Computed values

We ran rev-vdW-DF2//r2SCAN+rVV10 on the etch step (*O)2SiF2 + HCl(g) → (*O)SiClF2 + *OH (HCl breaking the Si-O back bond; once the site has reacted with 1 HF) on α-SiO2 (cristobalite) (101) functionalized with 4.9 NH2 groups per nm² (1.63 nm² cell) (remark: not checked against measurements; a proton is already shared or passed in the adsorbed state; the surface is metastable, as it has a lower form) and found that its energy of adsorption before reaction (negative = favourable) is -0.65 eV.

When the reaction N-H* + SiH2(NMe2)2 → N-SiH2(NMe2)* + HNMe2 (first ligand exchange) on β-Si3N4(0001) slab with 6.0 NH2 and 6.0 NH surface sites per nm² (1.50 nm² cell) is calculated with HSE06-D3(BJ)//r2SCAN+rVV10 with a CCSD(T) cluster correction (remark: not checked against measurements), the pre-reaction adsorption energy (negative = energetically favorable) is -0.58 eV, the reaction energy from separated reactants to separated products is -0.47 eV, the relative energy of the adsorbed product state before desorption (separated reactants = 0) is -0.71 eV and the energy change on desorption of the product molecule (adsorbed → gas) is 0.24 eV.

When the etch step Br2(g) → Br (on a further Ge) + Br (on the site's neighbour Ge and the site's own Ge), with the surface's Ge-Ge (the named bond) parted (the first reaction of Br2 near the Ge-Ge back bond of (*Ge)2(*GeBr)GeBr) on bromine-passivated Ge(100)-2×1 surface with one bromine atom on each dimer atom (1.28 nm² cell) is calculated with rev-vdW-DF2//r2SCAN+rVV10 (remark: not checked against measurements), the energy of adsorption before reaction (negative = favourable) is -0.27 eV and the E(product) − E(separated reactants) is -0.39 eV.

When the reaction B(CH3)3(g) → B(CH3)2* + CH3* (dissociative adsorption) at two bonded surface atoms (bare C and bare C) on (110) surface of diamond covered with hydrogen except at the reaction site (1.07 nm² cell) is calculated with rev-vdW-DF2//r2SCAN+rVV10 (remark: not checked against measurements), the ΔE_ads before reaction (negative if bound) is -0.41 eV and the energy of the product relative to the separated reactants is -0.65 eV.